CaMo2O7 [P21] by r2SCAN -> mean Bader charge on calcium atoms 1.67 e, mean Bader charge on molybdenum atoms 2.72 e, mean Bader charge on oxygen atoms -1.02 e
Sc₂Rh₅GeB₂ [P4/mbm] by r2SCAN -> mean Bader charge on scandium atoms 1.65 e, mean Bader charge on rhodium atoms -0.63 e, mean Bader charge on germanium atoms 0.16 e, mean Bader charge on boron atoms -0.17 e